{"compound": "4H-SiC", "system": "Pd-on-C substitution (PdC), at the 2b Wyckoff position with 4 Si nearest neighbours, average distance 1.88 Å", "method": "HSE06", "zero phonon line (hole capture at charge +1) [eV]": 1.66, "relaxation energy (hole capture at charge +1) [eV]": 0.53, "mean phonon energy (hole capture at charge +1) [meV]": 66, "classical barrier to nonradiative capture (hole capture at charge +1) [eV]": 0.60, "emission peak if radiative (hole capture at charge +1) [eV]": 1.13, "emission width at 300 K (hole capture at charge +1) [eV]": 0.48}
{"compound": "α-Ga2O3", "space_group": "R-3c", "system": "Al on Ga's site", "method": "DD-RSH-CAM", "remark": "a charge may not be stable", "zero phonon line (electron capture at charge +1) [eV]": 4.46, "relaxation energy (electron capture at charge +1) [eV]": 1.70, "mean phonon energy (electron capture at charge +1) [meV]": 55, "lower bound on the Huang Rhys factor (electron capture at charge +1)": 30.7, "classical barrier to nonradiative capture (electron capture at charge +1) [eV]": 1.13, "emission peak if radiative (electron capture at charge +1) [eV]": 2.77}
{"compound": "inverse spinel Zn₂SnO₄", "space_group": "No. 91", "system": "Bi-on-Sn substitution (BiSn)", "method": "r²SCAN with HSE06 band edges", "remark": "this method missed its lab check on levels", "zero phonon line (hole capture at charge 0) [eV]": 2.28, "relaxation energy (hole capture at charge 0) [eV]": 0.93, "mean phonon energy (hole capture at charge 0) [meV]": 58, "lower bound on the Huang Rhys factor (hole capture at charge 0)": 16.0, "classical barrier to nonradiative capture (hole capture at charge 0) [eV]": 0.49, "emission width at 300 K (hole capture at charge 0) [eV]": 0.61}
{"compound": "cubic diamond (C)", "system": "Cu in an interstitial position (Cuᵢ)", "method": "HSE06", "remark": "a lower state may be missing; this method missed its lab check on levels", "zero phonon line (hole capture at charge 0) [eV]": 3.28, "relaxation energy (hole capture at charge 0) [eV]": 0.58, "mean phonon energy (hole capture at charge 0) [meV]": 59, "classical barrier to nonradiative capture (hole capture at charge 0) [eV]": 3.11, "emission peak if radiative (hole capture at charge 0) [eV]": 2.70, "emission width at 300 K (hole capture at charge 0) [eV]": 0.49}
{"compound": "beta-Si₃N₄", "system": "Ta in an interstitial position (Taᵢ)", "method": "r²SCAN with HSE06 band edges", "remark": "a lower state may be missing", "zero phonon line (hole capture at charge +1) [eV]": 3.13, "relaxation energy (hole capture at charge +1) [eV]": 0.65, "mean phonon energy (hole capture at charge +1) [meV]": 88, "lower bound on the Huang Rhys factor (hole capture at charge +1)": 7.4, "classical barrier to nonradiative capture (hole capture at charge +1) [eV]": 2.35, "emission width at 300 K (hole capture at charge +1) [eV]": 0.58}
{"compound": "tetragonal ZrO₂", "system": "Si in an interstitial position (Siᵢ)", "method": "r²SCAN with HSE06 band edges", "remark": "a lower state may be missing; the guest may have taken a host atom's site", "zero phonon line (hole capture at charge 0) [eV]": 4.37, "relaxation energy (hole capture at charge 0) [eV]": 0.61, "mean phonon energy (hole capture at charge 0) [meV]": 64, "lower bound on the Huang Rhys factor (hole capture at charge 0)": 9.6, "classical barrier to nonradiative capture (hole capture at charge 0) [eV]": 5.78, "emission width at 300 K (hole capture at charge 0) [eV]": 0.51}
{"compound": "hexagonal La₂O₃", "space_group": "No. 164", "system": "Re-on-La substitution (ReLa)", "method": "HSE06", "zero phonon line (electron capture at charge +3) [eV]": 2.76, "relaxation energy (electron capture at charge +3) [eV]": 1.39, "mean phonon energy (electron capture at charge +3) [meV]": 76, "lower bound on the Huang Rhys factor (electron capture at charge +3)": 18.5, "classical barrier to nonradiative capture (electron capture at charge +3) [eV]": 0.33, "emission peak if radiative (electron capture at charge +3) [eV]": 1.36}
{"compound": "MgO", "space_group": "Fm-3m", "system": "P on O's site", "method": "DD-RSH-CAM", "remark": "this method missed its lab check on levels", "zero phonon line (hole capture at charge -1) [eV]": 4.41, "relaxation energy (hole capture at charge -1) [eV]": 1.09, "mean phonon energy (hole capture at charge -1) [meV]": 73, "lower bound on the Huang Rhys factor (hole capture at charge -1)": 14.9, "classical barrier to nonradiative capture (hole capture at charge -1) [eV]": 2.52, "emission peak if radiative (hole capture at charge -1) [eV]": 3.32}
{"compound": "rhombohedral BaTiO₃", "system": "Sr-on-Ti substitution (SrTi)", "method": "DD-RSH-CAM", "remark": "may be too deep", "zero phonon line (electron capture at charge -1) [eV]": 3.88, "relaxation energy (electron capture at charge -1) [eV]": 1.38, "mean phonon energy (electron capture at charge -1) [meV]": 53, "lower bound on the Huang Rhys factor (electron capture at charge -1)": 26.3, "classical barrier to nonradiative capture (electron capture at charge -1) [eV]": 1.12, "emission peak if radiative (electron capture at charge -1) [eV]": 2.49}
{"compound": "wurtzite ZnO", "space_group": "P63mc", "system": "Sb on Zn's site", "method": "HSE06", "remark": "a charge may not be stable", "zero phonon line (electron capture at charge +3) [eV]": 1.34, "relaxation energy (electron capture at charge +3) [eV]": 0.65, "mean phonon energy (electron capture at charge +3) [meV]": 57, "lower bound on the Huang Rhys factor (electron capture at charge +3)": 11.4, "classical barrier to nonradiative capture (electron capture at charge +3) [eV]": 0.18, "emission peak if radiative (electron capture at charge +3) [eV]": 0.69}
{"compound": "B-Ta2O5", "space_group": "C2/c", "system": "Cd on Ta's site", "method": "r²SCAN with HSE06 band edges", "zero phonon line (electron capture at charge +1) [eV]": 3.07, "relaxation energy (electron capture at charge +1) [eV]": 2.74, "mean phonon energy (electron capture at charge +1) [meV]": 29, "lower bound on the Huang Rhys factor (electron capture at charge +1)": 93.3, "classical barrier to nonradiative capture (electron capture at charge +1) [eV]": 0.01}
{"compound": "ζ-Nb₂O₅", "system": "Ti in an interstitial position (Tiᵢ)", "method": "HSE06", "remark": "a lower state may be missing; this method missed its lab check on levels", "zero phonon line (hole capture at charge +3) [eV]": 3.30, "relaxation energy (hole capture at charge +3) [eV]": 1.22, "mean phonon energy (hole capture at charge +3) [meV]": 72, "lower bound on the Huang Rhys factor (hole capture at charge +3)": 16.8, "classical barrier to nonradiative capture (hole capture at charge +3) [eV]": 0.90, "emission peak if radiative (hole capture at charge +3) [eV]": 2.09}
{"compound": "ZnInGaO4", "space_group": "R3m", "system": "Cr on Zn's site", "method": "r²SCAN with HSE06 band edges", "remark": "this method missed its lab check on levels", "zero phonon line (hole capture at charge +1) [eV]": 2.26, "relaxation energy (hole capture at charge +1) [eV]": 1.10, "mean phonon energy (hole capture at charge +1) [meV]": 63, "lower bound on the Huang Rhys factor (hole capture at charge +1)": 17.5, "classical barrier to nonradiative capture (hole capture at charge +1) [eV]": 0.30, "emission width at 300 K (hole capture at charge +1) [eV]": 0.68}
{"compound": "ferroelectric LiTaO₃", "system": "Ni in an interstitial position (Niᵢ)", "method": "DD-RSH-CAM", "remark": "a lower state may be missing; this method missed its lab check on levels", "zero phonon line (electron capture at charge +3) [eV]": 5.07, "relaxation energy (electron capture at charge +3) [eV]": 1.15, "mean phonon energy (electron capture at charge +3) [meV]": 75, "lower bound on the Huang Rhys factor (electron capture at charge +3)": 15.3, "classical barrier to nonradiative capture (electron capture at charge +3) [eV]": 3.36, "emission peak if radiative (electron capture at charge +3) [eV]": 3.93}
{"compound": "rhombohedral LaAlO₃", "space_group": "No. 167", "system": "As-on-Al substitution (AsAl)", "method": "r²SCAN with HSE06 band edges", "zero phonon line (hole capture at charge 0) [eV]": 3.35, "relaxation energy (hole capture at charge 0) [eV]": 1.27, "mean phonon energy (hole capture at charge 0) [meV]": 78, "lower bound on the Huang Rhys factor (hole capture at charge 0)": 16.4, "classical barrier to nonradiative capture (hole capture at charge 0) [eV]": 0.85, "emission width at 300 K (hole capture at charge 0) [eV]": 0.78}
{"compound": "zinc-blende GeSi", "space_group": "F-43m", "system": "Co on Ge's site", "method": "HSE06", "remark": "this method missed its lab check on levels", "zero phonon line (hole capture at charge -1) [eV]": 0.58, "relaxation energy (hole capture at charge -1) [eV]": 0.15, "mean phonon energy (hole capture at charge -1) [meV]": 33, "lower bound on the Huang Rhys factor (hole capture at charge -1)": 4.7, "classical barrier to nonradiative capture (hole capture at charge -1) [eV]": 0.29, "emission peak if radiative (hole capture at charge -1) [eV]": 0.43}
{"compound": "ordered In₀.₇₅Al₀.₂₅As", "space_group": "No. 215", "system": "Ti-on-In substitution (TiIn), alloy with ordered site occupancies", "method": "r²SCAN+rVV10 with HSE06 band edges", "remark": "this method missed its lab check on levels", "zero phonon line (hole capture at charge 0) [eV]": 0.70, "relaxation energy (hole capture at charge 0) [eV]": 0.13, "mean phonon energy (hole capture at charge 0) [meV]": 28, "lower bound on the Huang Rhys factor (hole capture at charge 0)": 4.7, "classical barrier to nonradiative capture (hole capture at charge 0) [eV]": 0.63, "emission width at 300 K (hole capture at charge 0) [eV]": 0.20}
{"compound": "alpha-As₂Se₃", "system": "Sb-on-Se substitution (SbSe), 4e position, CN = 2 (As), average neighbour distance 2.45 Å", "method": "HSE06", "remark": "not checked against measurements", "zero phonon line (hole capture at charge -1) [eV]": 1.08, "relaxation energy (hole capture at charge -1) [eV]": 0.15, "mean phonon energy (hole capture at charge -1) [meV]": 20, "lower bound on the Huang Rhys factor (hole capture at charge -1)": 7.3, "classical barrier to nonradiative capture (hole capture at charge -1) [eV]": 1.49, "emission peak if radiative (hole capture at charge -1) [eV]": 0.93}
{"compound": "ZrSiO₄", "space_group": "No. 141", "system": "Ir-on-Zr substitution (IrZr)", "method": "r²SCAN with HSE06 band edges", "zero phonon line (electron capture at charge 0) [eV]": 3.74, "relaxation energy (electron capture at charge 0) [eV]": 0.76, "mean phonon energy (electron capture at charge 0) [meV]": 95, "lower bound on the Huang Rhys factor (electron capture at charge 0)": 8.0, "classical barrier to nonradiative capture (electron capture at charge 0) [eV]": 2.91, "emission width at 300 K (electron capture at charge 0) [eV]": 0.65}
{"compound": "BN", "space_group": "F-43m", "system": "Zr on B's site", "method": "DD-RSH-CAM", "remark": "not converged with the cell's size; this method missed its lab check on levels", "zero phonon line (hole capture at charge 0) [eV]": 5.16, "relaxation energy (hole capture at charge 0) [eV]": 0.56, "mean phonon energy (hole capture at charge 0) [meV]": 112, "lower bound on the Huang Rhys factor (hole capture at charge 0)": 5.0, "classical barrier to nonradiative capture (hole capture at charge 0) [eV]": 9.53, "emission peak if radiative (hole capture at charge 0) [eV]": 4.60}
{"compound": "wurtzite CdSe", "space_group": "P63mc", "system": "Sb on Cd's site", "method": "HSE06", "remark": "a charge may not be stable", "zero phonon line (electron capture at charge +2) [eV]": 1.33, "relaxation energy (electron capture at charge +2) [eV]": 0.40, "mean phonon energy (electron capture at charge +2) [meV]": 23, "lower bound on the Huang Rhys factor (electron capture at charge +2)": 17.7, "classical barrier to nonradiative capture (electron capture at charge +2) [eV]": 0.53, "emission peak if radiative (electron capture at charge +2) [eV]": 0.93}
{"compound": "2H-MoS₂", "system": "Bi-on-Mo substitution (BiMo)", "method": "r²SCAN+rVV10 with HSE06 band edges", "remark": "this method missed its lab check on levels", "zero phonon line (electron capture at charge 0) [eV]": 0.93, "relaxation energy (electron capture at charge 0) [eV]": 0.02, "emission width at 300 K (electron capture at charge 0) [eV]": 0.08}
{"compound": "CuAu-I Ga₀.₅Al₀.₅As", "system": "Mo-on-Ga substitution (MoGa), alloy with ordered site occupancies", "method": "HSE06", "zero phonon line (hole capture at charge 0) [eV]": 0.99, "relaxation energy (hole capture at charge 0) [eV]": 0.11, "emission peak if radiative (hole capture at charge 0) [eV]": 0.88, "emission width at 300 K (hole capture at charge 0) [eV]": 0.18}
{"compound": "GaN", "system": "W in an interstitial position (Wᵢ)", "method": "r²SCAN with HSE06 band edges", "remark": "a lower state may be missing; an unsure finite-size correction; a charge may not be stable", "zero phonon line (electron capture at charge +3) [eV]": 1.80, "relaxation energy (electron capture at charge +3) [eV]": 1.13, "emission width at 300 K (electron capture at charge +3) [eV]": 0.62}